Calculated properties

- AlGa2InAs4 (I-42m, tetragonal): SevenNet-0 (machine-learned potential) lowest optical phonon at the zone centre (negative if imaginary) 76.43 cm⁻¹
- ScCdCuS3 (Cm, monoclinic): DFT (LDA) (remark: doubtful: it includes the strain energy of another functional's geometry) formation energy -1.02 eV/atom
- FeNb5 (P4/mmm, tetragonal): SevenNet-l3i5 (machine-learned potential) lowest optical phonon at the zone centre (negative if imaginary) 53.99 cm⁻¹
- W4Si7Ge (Imm2, orthorhombic): BLYP density of states within about 0.4 eV of the Fermi level 0.144 states/eV per atom
- Ge7Si5C2 (R3m, rhombohedral): DFT (r2SCAN) lattice constant a 3.738 Å, lattice constant c 64.75 Å, density 4.279 g/cm³, mean distance to the nearest neighbour 2.230 Å
- VTiGe2Si2 (F222, orthorhombic), lattice parameters set to TiNbGe2Si2 values: hybrid DFT (HSE06) density of states within about 0.2 eV of the Fermi level 0.268 states/eV per atom
- Sc2O2S (P-3m1): DFT (r2SCAN) hole mass (harmonic mean over directions) 0.726 m_e
- AuNaRb2O (P4/mmm, tetragonal): SevenNet-l3i5+D3(BJ) (machine-learned potential) bulk modulus 20 GPa
- SnCuLa3Se7 (P6_3, hexagonal), (0001) in-plane biaxial strain of +2.4%: DFT (r2SCAN) theoretical band gap 1.74 eV
- ZnCaGe (F-43m, cubic), lattice parameters set to CaZnSn values: hybrid DFT (HSE06) theoretical band gap 0.00 eV
- ScSbGa2O6 (Pcc2, orthorhombic): DFT (r2SCAN) volume 12.7 Å³/atom
- Ba2SnMnO6 (Fm-3m): PET-OMat-S (machine-learned potential) (remark: not the ground state) volume 13.6 Å³/atom
- Y2O (Fddd): MS-PBEl density of states within about 0.4 eV of the Fermi level 0.632 states/eV per atom
- ScIrNiIn (F-43m): DFT (LDA) (remark: without LO-TO splitting) highest zone-center phonon 251 cm-1
- Mn4TiSc (F-43m, cubic): DFT (PBEsol) formation energy -0.23 eV/atom
- AlAuTa (P-62m, hexagonal): DFT (PBEsol) (remark: without LO-TO splitting) highest zone-center phonon 290 cm-1